DFT results

| crystal | method | remark | work of separation [J m⁻²] |
|---|---|---|---|
| P63/mmc Ti2AlC(0001) on P4/nmm NaMgAs(001) | r2SCAN+rVV10 | this method failed a lab check: work of separation | 0.601 |